Simulation summary

AlWTa2(110) surface in No. 123, 4.7 Å thick film by vdW-DF3-opt2 → electronic density of states near the Fermi level (within about 0.2 eV) 0.895 states/eV per atom
Bi3Cs3S3TeSe2 in No. 8 by r2SCAN → bulk elastic modulus 33 GPa
Zn2Hf3(101) surface in No. 123, 6.3 Å thick film by PET-MAD-S 1.6 (machine-learned potential) → specific surface energy 1.99 J m⁻²
Cr2WV in No. 225, Vac_Cr^×, 32-site supercell, all Δμ = 0 relative to the elemental phases by revTPSS (remark: doubtful: it includes the strain energy of another functional's geometry) → energy of formation 3.45 eV
Al2Cu4Ni(11-20) surface in No. 160, 4.0 Å thick film by r2SCAN → work function 4.52 eV
RhTeBr in No. 12, 2D form, 2 layers thick by PET-OMAD-S+D3(BJ) (machine-learned potential) → cleaving energy 0.76 J m⁻²
Ga2Pd2ScLa(10-10) surface in No. 164, 7.7 Å thick film by r2SCAN → mean nearest-neighbor separation 2.614 Å, height difference between the highest and lowest nuclei in the film 6.003 Å, shortest nearest-neighbor distance 2.439 Å
Ag5F6(010) surface in No. 12, 9.7 Å thick film by HSE06 (remark: doubtful: it includes the strain energy of another functional's geometry) → specific surface energy 0.49 J m⁻²
Pd2ZrMg in No. 123 by PET-OMAD-S (machine-learned potential) → enthalpy of formation -0.69 eV/atom
WAs2 in C2/m, N substituting for As (6-fold site), 1 in 24 by PET-MAD-S 1.6 (machine-learned potential) → substitutional energy 1.15 eV
chlorothiodithiazyl chloride, Br_S (site 3 of 3) in a sheet, 1 out of 15 by LDA (remark: doubtful) → computed largest gap near EF 0.702 eV
K3AgAu2As2 in C2/m by PBEsol+D3 → enthalpy of formation -0.33 eV/atom
GaHgZnV in No. 47 by RPA@r²SCAN → formation energy referenced to the P4/mmm phases of VZn2Ga and VHg2Ga 11.42 meV per atom
BaPdGa in P63/mmc, neutral Ba vacancy, 24-atom cell by r²SCAN-L → electronic density of states near the Fermi level (within about 0.4 eV) 0.760 states/eV per atom
Lu5ScSe4S4 in P1 by r2SCAN → average distance between Lu and its 6 nearest neighbours 2.731 Å
Mg2CdHg5S8 in I-42m by PBEsol → enthalpy of formation -0.57 eV/atom
MnTe2S6 in C2/m, neutral F interstitial, 27-atom cell, from the pure elements by rVV10 (remark: doubtful: a reported test of magnetic order or of stability may not show what is said of it) → energy of formation -1.54 eV
Ti2Te(100) surface in No. 139, 8.7 Å thick film by HSE06 → work function 3.67 eV
TiNb2 in Cmcm, (001) surface, 4.7 Å film by PBEsol → specific surface energy 2.08 J m⁻²
GaV4SiN2 in No. 187, Mn_V (site 1 of 2), 1 out of 16 by PBEsol → electronic density of states near the Fermi level (within about 0.4 eV) 0.749 states/eV per atom, spin polarization around the Fermi energy -0.45 %
SrGa2S4 in Cccm, Na substituting for Sr, 1 in 4 by vdW-DF-cx → computed largest gap near EF 2.732 eV, computed HOMO-LUMO gap 0.000 eV [experimental value: undoped SrGa2S4 (orthorhombic, Fddd): band gap 4.4 eV]
MoBaF6 in No. 148, Cr_Mo, 1 out of 4 by PBEsol → electronic density of states near the Fermi level (within about 0.4 eV) 0.512 states/eV per atom, spin polarization around the Fermi energy 99.93 %, net magnetic moment of the simulation cell (spin only) 8 μB, max. atomic spin moment ms 2.196 μB
CuAu3Hf2, (110) slab, ~7 Å thick by HSE06 → computed band gap 0.00 eV
Al5InP3Sb3 in No. 156, V_Sb^× (site 1 of 3), 48-atom supercell by vdW-DF-cx → max. atomic spin moment ms 0.088 μB